Relaxed structures from a DFT study of cleavage through a sheet of As on Fe sites in the (100) plane of Fe (Im-3m); 3.22 As per nm² or 1 per 4 primitive cells of the plane, neutral cell, cut between atomic planes 1.39 Å apart

They can include metastable forms, forms that only their symmetry keeps from distorting, and reference structures, such as a clean host or a free molecule. Many lattices were held, and may come from another functional. Learned potentials proposed many of the starting structures, and made any amorphous part.

A slab (1 As and 39 Fe atoms, net moment 88.5 μB), relaxed in PBEsol with the first 8 atoms held:
40
Lattice="5.5761 0 0 0 5.5761 0 0 0 25" pbc="T T F"
Fe 1.393 1.395 11.826
Fe 4.181 1.395 11.826
Fe 1.393 4.183 11.826
Fe 4.181 4.183 11.826
Fe 2.787 0.001 13.22
Fe 5.575 0.001 13.22
Fe 2.787 2.789 13.22
Fe 5.575 2.789 13.22
Fe 1.392 1.394 6.261
Fe 4.182 1.394 6.261
Fe 1.392 4.184 6.261
Fe 4.182 4.184 6.261
Fe 2.787 0.001 7.628
Fe 5.575 0.001 7.631
Fe 2.787 2.789 7.628
Fe 5.575 2.789 7.628
Fe 1.394 1.396 9.048
Fe 4.18 1.396 9.048
Fe 1.394 4.182 9.048
Fe 4.18 4.182 9.048
Fe 2.787 0.001 10.438
Fe 5.575 0.001 10.442
Fe 2.787 2.789 10.438
Fe 5.575 2.789 10.438
Fe 1.395 1.397 14.608
Fe 4.179 1.397 14.608
Fe 1.395 4.181 14.608
Fe 4.179 4.181 14.608
Fe 2.787 0.001 15.999
Fe 5.575 0.001 16.009
Fe 2.787 2.789 16.003
Fe 5.575 2.789 15.999
Fe 1.399 1.401 17.426
Fe 4.175 1.401 17.426
Fe 1.399 4.177 17.426
Fe 4.175 4.177 17.426
Fe 5.575 0.001 18.718
Fe 2.787 0.001 18.784
Fe 5.575 2.789 18.784
As 2.787 2.789 18.927

A periodic cell of the crystal with a sheet of the guest (Fe39As, net moment 80.8 μB), relaxed in PBEsol with its height free:
{"group": "P4/mmm", "cell": {"a": 5.576, "c": 14.005}, "sites": [["As", "1b", 0, 0, 0.5], ["Fe", "1d", 0.5, 0.5, 0.5], ["Fe", "2e", 0, 0.5, 0.5], ["Fe", "2g", 0, 0, 0.0997], ["Fe", "2g", 0, 0, 0.2989], ["Fe", "2h", 0.5, 0.5, 0.1], ["Fe", "2h", 0.5, 0.5, 0.2998], ["Fe", "4i", 0, 0.5, 0.0996], ["Fe", "4i", 0, 0.5, 0.2991], ["Fe", "4j", 0.2501, 0.2501, 0], ["Fe", "8r", 0.25, 0.25, 0.199], ["Fe", "8r", 0.2522, 0.2522, 0.3984]]}
